Simulation summary

compound  space group  case  functional  remark  maximum zone-center phonon frequency (no LO-TO splitting) [1/cm]
LuGa3  Pm-3m  -  LDA  without LO-TO splitting  195
ordered Sn0.5Si0.5O2  #65  applied [100]–[010] shear of +4.5%  rigid-ion Morse (force field)  without LO-TO splitting  939